First-principles data

4H-SiC (No. 186), Cl–As complex (Cl_C–As_Si), 4H polytype, charge state +2, point group Cs; HSE06 at r2SCAN's lattice; average Cl–Si bond length over 3 bonds to the defect Cl: 2.242 angstrom